Compound	System	Method	Remark	Result
freestanding (111)-oriented Hf₀.₅Zr₀.₅O₂ thin film 5 cation layers thick, cut from the ferroelectric orthorhombic Pca2_1 phase	polar axis: c, cation order: alternating Hf/Zr planes, added O (as peroxide): 1 per face per 45 Å² cell	PBEsol on r²SCAN+rVV10 geometries	not checked against measurements; includes the effect of the field from its faces' net charge	excess energy per surface area (mean of both faces, relative to the crystal and free O2 at 0 K) 1.369 J/m²; energy relative to the bulk monoclinic (P21/c) phase and free O2 at 0 K 443.1 meV per cation; energy change from the bare film (per O added as a peroxide, taking up O2, negative if favorable) 0.054 eV
a free-standing (001) film of 6 cation layers cut from tetragonal (P42/nmc) HfO2	indexed on a 3.6 × 3.6 × 5.2 Å cell, with 1 H2O taken up on each face per 25 Å² cell	r²SCAN on r²SCAN+rVV10 geometries	not checked against measurements; the film left that phase as it relaxed, and what it became depends on the search	excess energy per surface area (mean of both faces, relative to the crystal and free H2O at 0 K) 0.108 J/m²; energy relative to the bulk monoclinic (P21/c) phase and free H2O at 0 K 175.9 meV per cation
freestanding (001)-oriented ZrO₂ thin film 6 cation layers thick, cut from the ferroelectric orthorhombic Pca2_1 phase	polar axis c, with 1 × (O added as a peroxide) on each face per 27 Å² cell, faces named by its polarization as cut	HSE06 on r²SCAN+rVV10 geometries	not checked against measurements; the film left that phase as it relaxed, and what it became depends on the search	excess energy per surface area (mean of both faces, relative to the crystal and free O2 at 0 K) 1.493 J/m²; energy relative to the bulk monoclinic (P21/c) phase and free O2 at 0 K 477.3 meV per cation; vacuum level at the polarization's positive face minus that at its negative face -0.13 eV